Computed values

Task: estimate the SevenNet-l3i5 (machine-learned potential) result for the neutral Sc_Co defect (next to 6 Co, 1 Sc and 7 Ti) in ScTi5Co6 (Immm, orthorhombic) (24-atom simulation cell, with respect to the elemental phases).
Answer: formation energy E_f 1.4 eV

Task: estimate the N12 result for Au2Cu3Zn3 (Pmmm).
Answer: near-Fermi-level density of states (DOS, window half-width ≈ 0.4 eV) 0.271 states/eV per atom

Q: What does GAM give for W substituting for Ta in TaS2 (R-3m) (1 in 8)?
A: The near-Fermi-level density of states (DOS, window half-width ≈ 0.4 eV) is 0.467 states/eV per atom.

Task: estimate the DFT-r2SCAN result for a (100)-oriented slab of YPd2Ga (slab thickness of about 7 Å).
Answer: workfunction 4.3 eV